- GaIn₃S₄Te₂ [Cm], pressure: 6 GPa: PET-OMat-S (machine-learned potential) volume 25.2 Å³/atom
- Zr₃O₅ [C2/c]: r2SCAN volume 13.2 Å³/atom
- Pt₄VSi₅ [P3m1], biaxial ε∥ = +1.6%, (0001) plane: HSE06 volume 16.3 Å³/atom
- SrNiPdSi [R3m]: SOGGA volume 19.2 Å³/atom
- AlTiB₄ [P6/mmm], biaxial ε∥ = -3%, (112̄0) plane: PBEsol volume 8.0 Å³/atom
- NiCo₂Ru₃WTi [I2₁2₁2₁]: PBEsol volume 12.6 Å³/atom
- AgAuS₄ [P2/c], biaxial ε∥ = +1%, (001) plane: PBEsol volume 19.9 Å³/atom
- Al₃PtNi₂ [P3m1]: AM05 volume 13.3 Å³/atom
- V5S8 [C2/m], +0.5% biaxial strain in the (100) plane: PBEsol volume 15.7 Å³/atom
- CoTaTi₂ [Ama2]: r2SCAN volume 15.1 Å³/atom
- Ga₂MgGeN₄ [Pmm2]: PBEsol (remark: doubtful: it relaxed to a cell whose proportions differ from the given one's by over 8%) volume 11.6 Å³/atom
- CoCu6 [Fmmm]: PBEsol volume 11.3 Å³/atom